Simulation summary

GFN1-xTB (tight binding) run on orthorhombic Ge7C in Amm2, orthorhombic finished: electronic density of states near the Fermi level (within about 0.2 eV) = 0.149 states/eV per atom